an O vacancy in amorphous In-Ga-Zn oxide (In:Ga:Zn = 2:1:2), 161-atom sample no. 2, Fermi level at the conduction band minimum, against ½O2 by HSE06 (relaxed in HSE06) (remark: a learned potential made the glass; not checked against measurements) => E_f + E_m (lowest formation energy, long-range migration barrier), q = +2 3.27 eV
KNbO3 perovskite, P4mm phase, (001) film, biaxial strain of -2% by r2SCAN+rVV10 (remark: not checked against measurements) => mean K–X distance (X = bonded atom) 2.811 Å, minimum first-shell bond length R_min of K 2.756 Å, effective coordination number (ECN) of potassium 11.7, maximum displacement of potassium atoms from their ideal sites 0.13 Å, mean Nb–X distance (X = bonded atom) 1.954 Å, minimum first-shell bond length R_min of Nb 1.845 Å
amorphous MoO3, OH coverage 4.1 nm⁻² (native MoOx model), inhibitor layer of (dimethylamino)trimethylsilane (bound by SiMe3(NMe2) + H* → SiC3H9* + C2H7N), A = 1.46 nm², θ = 0.7 molecules nm⁻² by r2SCAN+rVV10 (remark: one patch of a glass that a learned potential made) => slab highest occupied molecular orbital (HOMO) energy, E − E_vac -7.75 eV, slab CBM vs. vacuum -5.48 eV
indium gallium oxide (amorphous, 1 In per 5 Ga), O atom (bonded to 1 In and 2 Ga; 2.96 Å from the defect) at interstitial H (charge -1; as H on metal; nearest metals Ga at 1.6 Å, In at 2.5 Å, Ga at 3.0 Å, Ga at 3.2 Å and Ga at 3.5 Å) by LAK on r2SCAN geometries (remark: such values missed their lab check; a learned potential made the glass; usually not the lowest form at this charge) => ¹⁷O quadrupolar coupling constant C_Q 4.38 MHz
glassy InGaZnO4, O atom (bonded to 2 In and 2 Zn; 3.42 Å from the defect) at interstitial H (charge -1; as H on metal; nearest metals Ga at 1.6 Å, Ga at 2.1 Å, Zn at 3.3 Å, In at 3.3 Å and Ga at 3.3 Å) by LAK on r2SCAN geometries (remark: such values missed their lab check; a learned potential made the glass; usually not the lowest form at this charge) => ¹⁷O quadrupolar coupling constant C_Q -3.22 MHz
gaseous trimethylsilane (SiHMe3), Si atom (bonded to H and 3 C), isolated, in vacuum by r2SCAN+rVV10 => interatomic distance between bonded Si and H atoms 1.49 Å, interatomic distance between bonded Si and C atoms 1.87 Å
Cl/Ge(110), reaction SiCl2(g) + Cl* → SiCl3* (insertion in a surface bond) at a surface Ge atom, 1.36 nm² surface cell by r2SCAN+rVV10 (remark: includes the strain of a crowded layer) => ZPE contribution to the surface reaction barrier E_a, referenced to the adsorbed reactant 0.01 eV, ZPE(TS) − ZPE(separated reactants) 0.02 eV, change in zero-point energy on adsorption, before reaction 0.01 eV, zero-point energy correction to the reaction energy from the separated reactants to the product 0.06 eV
pristine Ru(0001), C atom (bonded to 4 C) of intact adsorbed tBuCOOH, coverage = 0.99/nm2 by r2SCAN on r2SCAN+rVV10 geometries (remark: the hole is probably overscreened in this small cell; a charge-transfer final state, so the main line may lie higher) => C Bader charge (core-hole state, incl. hole charge) -0.99 e, adsorbate Bader electron gain in the core-hole state (overstates charge transfer) 0.42
amorphous Ga-Zn oxide (Ga:Zn = 5:1), Ga atom (bonded to 4 O; 3.30 Å from the defect) at an O vacancy holding one H (charge +1; as H on metal; the missing O was bonded to 2 Ga and 1 Zn; nearest metals Ga at 1.9 Å, Ga at 2.0 Å, Ga at 3.2 Å, Ga at 3.3 Å and Zn at 3.5 Å) by r²SCAN (remark: not checked against measurements; a learned potential made the glass; without the cell's charged background, about 0.2 eV higher per unit of positive charge; with the core hole its sign may differ) => initial-state Ga 1s core-level binding energy shift relative to the Ga average in the defect-free film 0.13 eV, ΔE_B(Ga 1s, initial state) with respect to the same site in the defect-free cell 0.05 eV
perovskite SrTiO3 with 4 Ca for Sr in 8 formula units, one quasi-random cell, (001) film clamped to the lattice of SrRuO3, space group Pm by r2SCAN+rVV10 (remark: not checked against measurements; for one orientation of the dopants) => maximum displacement of oxygen atoms from their ideal sites 0.41 Å
TaC (Fm-3m), (110) surface plane, 15.8 Å slab model cleaved across an interlayer gap of 1.58 Å, relaxed with (1×1) periodicity, each face ending in Ta and C, Ta atom 0.19 Å deeper than the atom nearest the vacuum by r²SCAN (remark: may depend on the slab's thickness; r2SCAN probably overstates the clean faces' magnetism) => out-of-plane displacement Δz from the bulk site (positive outward) -0.18 Å, lateral atomic relaxation from the bulk-truncated position 0.00 Å, Bader charge 1.60 e, nearest Ta–C separation 2.09 Å
Rh (Fm-3m), interstitial oxygen at an intrinsic stacking fault on the (111) plane by r²SCAN (remark: not checked against measurements) => E_seg at the most favorable fault site, negative for attraction to the fault 0.000 eV, ΔE_seg (most favorable site near the fault, negative = segregation favored) -0.026 eV
fluorine-doped SnO2 (space group P42/mnm) with 2.08% of the oxygen substituted (1.1×10²¹ dopant atoms/cm³), regularly spaced neutral dopants, constrained to the pristine r2SCAN cell, no SO coupling by LAK on r2SCAN geometries (remark: not checked against measurements) => ratio of doped to pristine band group velocity at the Fermi level, with supercell folding corrected for 0.99, spectral weight of the unfolded band at the Fermi surface 98 %, contribution of fluorine orbitals to the band on the Fermi surface (FS) 0.8 %, pre-doping band weight on the replaced atom at E_F 0.9 %
gas-phase dissociation NbCl5(PH3)⁺ (in loosely held pieces) → NbCl4(PH3)⁺ + Cl by ωB97M-V//ωB97X-D3(BJ) (remark: not checked against measurements; DFT may falsely share the charge between the ion's pieces) => dissociation energy (T = 0 K) 1.07 eV
amorphous In-Ga-Zn oxide (In:Ga:Zn = 3:1:2), In atom (with a share of the trapped electrons; neighbours O at 2.08, 2.11, 2.24 and 2.27 Å; nearest metal In at 2.81 Å; 5.21 Å from the defect) at interstitial H (charge -1; as a hydroxyl; nearest metals In at 2.6 Å, In at 2.6 Å, Ga at 2.7 Å, Zn at 2.8 Å and In at 3.1 Å) by HSE06 ΔSCF on r2SCAN geometries (remark: not checked against measurements; a learned potential made the glass; it may ionize in a larger cell; metals trap two of the electrons, and in HSE06 such forms are almost never as stable as charge +1; without the cell's charged background, about 0.2 eV higher per unit of positive charge) => In 3d chemical shift in binding energy, referenced to the average of all In sites in the defect-free film -0.34 eV
RhSi (Pnma) by optB88-vdW//rev-vdW-DF2 => Δ_fH at T = 298 K within the harmonic approximation -0.716 eV per atom